Simulation summary

TaCo2 [Fd-3m] by PBEsol -> unit cell dimension a 6.638 angstrom, mass per unit volume 13.57 g/cc, average distance from each atom to its closest neighbor 2.482 angstrom, mean Co–neighbor distance (6 nearest neighbors) 2.347 angstrom [observed: a = 6.72 Å (β, C15 Cu2Mg type, high-temperature phase); TaCo2 (α, MgZn2 type, P63/mmc): density 12.73 g/cm³ (X-ray density, X-ray diffraction)]